First-principles data

clean β-Ga$_{2}$O$_{3}$(010) surface, surface Ga atom (bonded to 3 O, and to N of the adsorbate; level with the adsorbate-free surface's top heavy atom) beside intact adsorbed SiMe3(NMe2), coverage 0.73 per nm²; PBEsol ΔSCF on r2SCAN+rVV10 geometries (remark: its lab check passed, but had no case like this; the surface is metastable, as it has a lower form); Ga 2p3/2 binding energy shift relative to the substrate peak -0.13 eV
a-GaZnO (Ga:Zn = 2:1), O atom (bonded to 2 Ga and 1 Zn; 3.62 Å from the defect) at an O vacancy holding one H (charge -1; as H on metal; the missing O was bonded to 2 Ga and 1 Zn; nearest metals Ga at 1.7 Å, Zn at 2.0 Å, Ga at 2.5 Å, Zn at 3.0 Å and Ga at 3.1 Å); LAK on r2SCAN geometries (remark: such values missed their lab check; a learned potential made the glass; metals trap two of the electrons); NQCC C_Q for ¹⁷O 5.97 MHz
sapphire (aluminium oxide), pair made of Cl on the O site and Ca on the Al site, charge +2, spin 1, about C1 symmetry, nucleus: Al with 6 O at 1.80 to 2.11 Å, 5.9 Å from the atom with the most spin; r2SCAN on HSE06 geometries; spin density integrated over the atom's Voronoi cell -0.004 electrons
gaseous IF, name: iodine monofluoride; G0W0@ωB97X-D3(BJ)//ωB97X-D3(BJ); electron binding energy of occupied level 1, numbered downward from the highest with degenerate levels taken together 10.7 eV; electron binding energy of occupied level 2, numbered downward from the highest with degenerate levels taken together 15.7 eV; electron binding energy of occupied level 3, numbered downward from the highest with degenerate levels taken together 16.2 eV